formula  symmetry  system  method  remark  surface energy [J/m²]
GeAs$_2$O$_5$(001) slab  P2$_1$, no. 4  -  r2SCAN  -  0.04
Ti$_4$Al$_2$N$_3$(01$\bar{1}$3) slab  P$\bar{3}$m1, no. 164  -  r2SCAN  -  1.44
Cu$_2$Ni$_3$Sc(210) slab  P2$_1$3, no. 198  -  r2SCAN  -  2.12
NbZn$_2$Cd$_2$Li$_3$S$_8$(110) slab  P$\bar{4}$, no. 81  -  r2SCAN  -  0.41
Ti$_4$AlN$_3$(10$\bar{1}$1) slab  P6$_3$/mmc, no. 194  -  PBEsol  -  2.23
ullmannite-type IrBiSe(110) slab  -  -  r2SCAN  -  1.16
WKO$_3$(100) slab  Pn$\bar{3}$, no. 201  -  r2SCAN+rVV10  may be polar  0.98
Pd$_2$Gd$_2$O$_7$(001) slab  Imma, no. 74  -  r2SCAN  may be polar  1.57
Ta$_2$Hg$_5$Te$_2$S$_2$(0001) slab  P$\bar{3}$m1, no. 164  -  r2SCAN  -  0.05
Ga$_2$Pd$_{19}$Te$_{30}$Br$_6$(001) slab  P$\bar{1}$, no. 2  -  r2SCAN+rVV10  -  0.11
HfSc$_5$Se$_8$(010) slab  Immm, no. 71  -  r2SCAN  -  0.54
Y4CuAu3Si4  P63/mmc  (11-22) surface  r2SCAN  -  1.34